Crystal & System & Method & Remark & Result \\
\hline
substrate-free TiO₂ film (tetragonal rutile, P42/mnm) with (110) orientation and 6 layers of cations & 2x1 cell, bare film, Gd-doped at 2 Ti sites with 1 O vacancy, cell area 38 Å², dopants in the 2nd cation layer & r²SCAN+rVV10 & not checked against measurements & solution energy (taking up bixbyite Gd2O3 and giving off rutile TiO2) 0.586 eV per Gd; change in E_vac(dopant side) − E_vac(far side) due to doping 0.28 eV \\
slab model of the orthorhombic Pca21 HfO₂ (111) surface (free-standing, 6 cation layers) & polar axis c, OH⁻ and H⁺ added on the positive and negative faces (1 × each), co-doped 2 Gd for Hf and 1 O vacancy per 45 Å² cell, dopants in the positive face's top cation layer & one-shot HSE06 on r²SCAN+rVV10 orbitals and geometries & not checked against measurements; includes a lasting rearrangement of the host & dopant formation energy with bixbyite Gd₂O₃ as source and monoclinic HfO₂ as sink -1.004 eV per Gd \\